DFT (PBEsol) predicts that Ti$_{2}$CBr$_{2}$ (#164) has a product λ⟨ω²⟩ of EPC constant and mean square phonon frequency of 202 meV² and an electron-phonon-coupling-weighted log-average phonon energy of 29.3 meV.
DFT (PBEsol) gives CsCl-type thorium monotelluride a product λ⟨ω²⟩ of EPC constant and mean square phonon frequency of 18 meV² and an electron-phonon-coupling-weighted log-average phonon energy of 12.2 meV.
DFT (PBEsol) predicts that IrZn$_{2}$ (#123) has a product λ⟨ω²⟩ of EPC constant and mean square phonon frequency of 53 meV² and an electron-phonon-coupling-weighted log-average phonon energy of 13.2 meV.
DFT (PBEsol) gives CsCl-type YbAg a product λ⟨ω²⟩ of EPC constant and mean square phonon frequency of 15 meV² and an electron-phonon-coupling-weighted log-average phonon energy of 7.6 meV.
DFT (PBEsol) gives CaRhH$_{2}$ (#123) a product λ⟨ω²⟩ of EPC constant and mean square phonon frequency of 1062 meV² and an electron-phonon-coupling-weighted log-average phonon energy of 35.4 meV.
DFT (PBEsol) gives Ti2Ir (I4/mmm) a product λ⟨ω²⟩ of EPC constant and mean square phonon frequency of 118 meV² and an electron-phonon-coupling-weighted log-average phonon energy of 23.6 meV.
DFT (r2SCAN) predicts that RbNb$_{4}$O$_{5}$F (#123) has a product λ⟨ω²⟩ of EPC constant and mean square phonon frequency of 294 meV² and a logarithmic average phonon frequency ω$_{log}$ in r2SCAN of 29.8 meV.
DFT (PBEsol) gives HfPd$_{5}$ (#65) a product λ⟨ω²⟩ of EPC constant and mean square phonon frequency of 30 meV² and an electron-phonon-coupling-weighted log-average phonon energy of 15.7 meV.